compound & space group & case & observed & functional & remark & result \\
\hline
Cd2HgTe3 & #36 & Te-on-Cd antisite defect (TeCd) & - & r²SCAN+rVV10 with HSE06 band edges & - & unpaired electrons (charge +2) 0.00; unpaired electrons (charge +1) 1; unpaired electrons (charge 0) 0.00; unpaired electrons (charge -2) 0.00 \\
LuNi0.75Cr0.25O3 & #14 & random alloy & - & r²SCAN+U & - & volume 10.5 Å³/atom \\
SnAlCuSe4 & #82 & Mg at the Cu position (MgCu), optimal growth conditions for forming the defect & - & r²SCAN+rVV10 with HSE06 band edges & - & formation energy with Fermi level in mid gap 0.46 eV \\
InCa6O8(100) & #225 & top layer O, then Ca4O2 & - & r2SCAN meta-GGA & - & work function 4.49 eV \\
LiSr2AlC4N8(11-1) & #15 & top layer LiAl, then 3 N & - & r2SCAN meta-GGA & - & surface energy 0.53 J/m2 \\
BaPO3F & P21/c & (100) surface, ending in Ba over O, from the bulk band edges & - & HSE06 hybrid DFT & - & electron affinity -0.60 eV \\
GaMn4GeC2 & #187 & neutral missing Mn atom (VMn), at (0, 0, 0.34), Wyckoff 2g, in the Mn-rich regime & - & r2SCAN meta-GGA & - & unrelaxed formation energy 1.90 eV; change of net moment -2.4 μB \\
Bi2HoO4Cl(102) & #123 & top layer O, then O and Bi, from the bulk band edges & - & HSE06 hybrid DFT & 4f levels left out & electron affinity 4.00 eV \\
silicon(IV) oxide(100) & #15 & top layer SiO, then O, from the bulk band edges & SiO2 (amorphous): ionisation energy = 9.4 eV & HSE06 hybrid DFT & - & ionization potential 10.93 eV \\
Mg0.875Cr0.125S & #225 & random alloy & - & r2SCAN meta-GGA & - & mean nearest neighbour distances (Mg–S) 2.60 Å; mean nearest neighbour distances (Cr–S) 2.58 Å \\
RhEuGe3(101) & #107 & top layer Eu, then Ge & - & r2SCAN meta-GGA & - & work function 2.49 eV \\
dirubidium tetrachlorocobaltate(001) & #62 & top layer Rb, then 2 Cl, pattern: 2 of 2 that end so, from the bulk band edges & - & HSE06 hybrid DFT & - & ionization potential 6.61 eV \\
SiP2O7 & P63/m & C on O's site, site 12i at 0.06 0.33 0.09 & - & r²SCAN with HSE06 band edges & - & transition level above valence band (+2/+1) 1.94 eV; transition level below conduction band (+2/+1) 6.24 eV; transition level above valence band (-1/-2) 4.38 eV; transition level below conduction band (-1/-2) 3.81 eV \\
alpha-aluminum(III) oxide & #167 & F–La complex (FO–LaAl) & - & r2SCAN meta-GGA & - & transition level above valence band (+2/+1) -0.10 eV; transition level above valence band (+1/-1) 6.17 eV \\
Zr2CuNaF11(011) & #2 & top layer a half layer of F, then 2 F, from the bulk band edges & - & HSE06 hybrid DFT & - & electron affinity 4.80 eV \\
Sb2Te2S & R-3m & (0001) surface, ending in Te over Sb, from the bulk band edges & - & r²SCAN+rVV10 & - & ionization potential 4.67 eV \\